DFT results

With PBEsol, we obtain for WNi₂Zn₃ in P4/mmm a N(E) within ~0.2 eV of EF of 0.434 states/eV per atom, a Voigt–Reuss–Hill shear modulus of 73.32 GPa, a modulus of elasticity (Hill average) of 194.4 GPa, a stiffness matrix element C11 of 326.3 GPa, a stiffness matrix element C12 of 96.69 GPa and a stiffness matrix element C13 of 156.2 GPa. With PBEsol, we obtain for RuCoIr6 in P4/mmm a N(E) within ~0.2 eV of EF of 1.118 states/eV per atom. Calculations on lithium hexafluorostannate in R3 (cell parameters taken from Li₂PbF₆) with HSE06 yield a conduction-band effective mass of 0.81 m0. Calculations on Al₅N₃PBi in R3m with PET-OMAD-S (machine-learned potential) (remark: without LO-TO splitting) yield an ω_max(Γ) of 757 1/cm.